DFT results

r²SCAN+D4 predicts that SbNF$_{8}$ (Cm) has a total magnetic moment per atom of 0.00 Bohr magnetons per atom.
HSE06+D3 gives TaKTe$_{2}$ (P6$_{3}$/mmc) a total magnetic moment per atom of 0.00 Bohr magnetons per atom.
rev-vdW-DF2 gives AlI$_{5}$ (P6$_{3}$/mcm) a total magnetic moment per atom of 0.00 Bohr magnetons per atom.
r2SCAN gives C15 V$_{2}$Ta (Fd-3m) a total magnetic moment per atom of 0.00 Bohr magnetons per atom.
r2SCAN gives AlLi$_{2}$O$_{2}$F (P6$_{3}$/mmc) a total magnetic moment per atom of 0.00 Bohr magnetons per atom.
r²SCAN+rVV10 predicts that boron sulfide (P6$_{3}$/m) has a total magnetic moment per atom of 0.00 Bohr magnetons per atom.
r²SCAN+D4 gives AgNb2Se4 (P3m1) a total magnetic moment per atom of 0.00 Bohr magnetons per atom.
r²SCAN+rVV10 predicts that Bi$_{3}$Ba$_{2}$Li (P4/nmm) has a total magnetic moment per atom of 0.00 Bohr magnetons per atom.
r²SCAN+rVV10 gives Rb2PdCl6 (P-3m1) a total magnetic moment per atom of 0.00 Bohr magnetons per atom.
r²SCAN+rVV10 gives AgNa$_{5}$Te$_{3}$ (P3m1) a total magnetic moment per atom of 0.00 Bohr magnetons per atom.
r2SCAN gives Bi$_{2}$CoZr$_{6}$ (P-62m) a total magnetic moment per atom of 0.00 Bohr magnetons per atom.
r2SCAN predicts that Ni4SiP7 (P1) (remark: the magnetic order is undecided) has a total magnetic moment per atom of 0.07 Bohr magnetons per atom.
r2SCAN gives K3SbS4 (R3c) a total magnetic moment per atom of 0.00 Bohr magnetons per atom.
r²SCAN+rVV10 gives NaBaV3O9 (P-6c2) a total magnetic moment per atom of 0.00 Bohr magnetons per atom.
r2SCAN predicts that Pt$_{2}$Mg$_{2}$LiP$_{2}$ (P-4m2) has a total magnetic moment per atom of 0.00 Bohr magnetons per atom.
r2SCAN gives HgTl$_{2}$I$_{4}$ (I-42m) a total magnetic moment per atom of 0.00 Bohr magnetons per atom.